β-Si3N4(0001) with 6.0 NH2 and 6.0 NH per nm², band of the rock of CH3 bonded to N (mixed with the antisymmetric N-C stretch of CH3 bonded to N; the 4th highest in wavenumber of 4 such; one mode per cell) at the reacting site after the step N-H* + SiMe3(NMe2) → N-SiMe2(NMe2)* + CH4, 1.5 nm² cell
functional: DFT (PBEsol)
remark: not checked against measurements; the product may have lower forms; rough, from few k-points
per-cell infrared absorption intensity summed over x and y in the surface plane: 0.9 km/mol

Si(100)-(2×1):H with one H bonded to each Si of every dimer, band of the bend of SiH bonded to three Si (10 modes per cell) at the reacting site before the step Si-H* + Ir(acac)3 → Si-Ir(acac)2* + Hacac, 1.2 nm² surface cell
functional: DFT (PBEsol)
remark: not checked against measurements
IR intensity per cell with the field normal to the surface: 0.7 km/mol

a-InGaZnO4 with 6.9 surface OH sites per nm², band of the bend of OH bonded to two Zn (the higher in wavenumber of 2 such; one mode per cell) at the reacting site before the step O-H* + Si(OEt)4 → O-Si(OEt)3* + EtOH, 1.2 nm² surface cell
functional: r2SCAN+rVV10
remark: not checked against measurements; one small patch, and a learned potential made the glass
IR intensity per cell with the field normal to the surface: 0.9 km/mol

alpha-cristobalite SiO2 (101) surface carrying 4.9 × 10¹⁴ single silanols/cm², band of the free O-H stretch of hydrogen-bonded OH2 bonded to Mg (one mode per cell) at the reacting site before the step Mg-O-H* + Hf(NMe2)4 → Mg-O-Hf(NMe2)3* + HNMe2 (earlier: MgCp2 binds at O-H and loses Cp as CpH, then H2O replaces the grafted group's Cp with OH, releasing CpH), 1.6 nm² surface cell
functional: DFT (PBEsol)
remark: not checked against measurements; other bonds also changed, which the equation doesn't show; rough, from few k-points
per-cell infrared absorption intensity summed over x and y in the surface plane: 71 km/mol

hydroxylated (001) surface of monoclinic HfO2 with 7.6 bridging OH groups per nm², band of the O-H stretch of OH bonded to two Hf (one mode per cell) at the reacting site after the step O-H* + MoO2Cl2 → O-MoO2Cl* + HCl, 1.1 nm² surface cell
functional: DFT (PBEsol)
remark: not checked against measurements; the product may have lower forms
IR intensity per cell with the field normal to the surface: 32 km/mol

clean (111) surface of rhodium, band of the C-H stretch of CH3 bonded to C (the lower in wavenumber of 2 such; one mode per cell) at the reacting site before the step Et* + H* → C2H6 (earlier: C2H6 dissociates at a bond to H), 1.0 nm² surface cell
functional: rev-vdW-DF2
remark: not checked against measurements
IR intensity per cell with the field normal to the surface: 14 km/mol

clean (0001) surface of ruthenium, band of the rock of CH3 bonded to N (2 modes per cell) at the reacting site after the step NMe2* → NMe* + CH3* (earlier: NMe2 is adsorbed alone), 1.0 nm² surface cell
functional: DFT (PBEsol)
remark: not checked against measurements; the product may have lower forms
IR intensity per cell with the field normal to the surface: 0.0 km/mol

hydroxylated α-Al2O3(0001) with a bridging OH density of 15.3 nm⁻², band of the Ru-C stretch of C bonded to O and Ru (one mode per cell) at the reacting site after the step Ru(dmbd)(CO)3 → Ru(dmbd)(CO)2* + CO (dmbd = 2,3-dimethylbutadiene), 1.4 nm² surface cell
functional: DFT (PBEsol)
remark: not checked against measurements; the product may have lower forms; less sure, as it couples to atoms that were held
IR intensity per cell with the field normal to the surface: 3.5 km/mol

clean (110) surface of molybdenum, band of the rock of CH3 bonded to N (the 2nd highest in wavenumber of 4 such; one mode per cell) at the reacting site after the step SiMe3(NMe2) → SiMe3* + NMe2*, 1.1 nm² surface cell
functional: rev-vdW-DF2
remark: not checked against measurements; the product may have lower forms
IR intensity per cell with the field normal to the surface: 0.0 km/mol

clean (0001) surface of cobalt, band of the Co-Mo stretch of Mo bonded to two Cl, four Co and O (mixed with the motion of the slab's own bonds; symmetric Co-O stretch of O bonded to two Co and Mo; one mode per cell) at the reacting site after the step MoO2Cl2 → MoOCl2* + O*, 0.8 nm² surface cell
functional: DFT (PBEsol)
remark: not checked against measurements; the product may have lower forms; less sure, as it couples to atoms that were held
IR intensity per cell with the field normal to the surface: 0.3 km/mol

Ge(100)-(2×1):H with one H bonded to each Ge of every dimer, band of the bend of GeH bonded to three Ge (4 modes per cell) at the reacting site after the step Ge-H* + MoO2Cl2 → Ge-MoO2Cl* + HCl, 1.3 nm² surface cell
functional: rev-vdW-DF2
remark: not checked against measurements; the product may have lower forms
IR intensity per cell with the field normal to the surface: 0.7 km/mol

clean (111) surface of iridium, band of the bend of CH bonded to two C, Ir and Pt (mixed with the C-C stretch of CH bonded to two C and Pt; wag of CH2 bonded to C and Ir; the 4th highest in wavenumber of 5 such; one mode per cell) at the reacting site after the step Pt(MeCp)Me3 → C9H15Pt* + H* (Pt(MeCp)Me3 dissociates at a C-H bond of the ring's methyl), 1.0 nm² surface cell
functional: DFT (PBEsol)
remark: not checked against measurements; the product may have lower forms
IR intensity per cell with the field normal to the surface: 0.4 km/mol

Si0.5Ge0.5(100) with every dimer's Si capped by OH and its Ge by H, the OH groups on alternate sides of the row, band of the bend of OH bonded to Si (mixed with the Si-O stretch of OH bonded to Si; motion of the slab's own bonds; one mode per cell) at the reacting site before the step O-H* + SiMe3(NMe2) → O-SiMe3* + HNMe2, 1.2 nm² surface cell
functional: rev-vdW-DF2
remark: not checked against measurements; one random arrangement of the alloy
IR intensity per cell with the field normal to the surface: 11 km/mol